tetragonal PbCdCu2S4 (space group I-42m) by DFT-LDA → density of states N(E) averaged over approximately EF ± 0.2 eV 0.243 states/eV per atom
trigonal CuAuCo (space group P3m1) by r²SCAN → density of states N(E) averaged over approximately EF ± 0.2 eV 0.670 states/eV per atom, mean Fermi velocity ⟨vF⟩ 4.435 10⁵ m/s, spin polarisation near the Fermi level -59.64 %, maximum spin magnetic moment on a single atom 2.058 μB
B1 germanium carbide by r²SCAN → density of states N(E) averaged over approximately EF ± 0.2 eV 0.394 states/eV per atom, mean Fermi velocity ⟨vF⟩ 7.146 10⁵ m/s, E − E(R3m) 939.8 meV/atom
YNi2Al (space group P63/mmc), on the lattice of ScNi2Al by PBEsol+SOC → density of states N(E) averaged over approximately EF ± 0.2 eV 0.555 states/eV per atom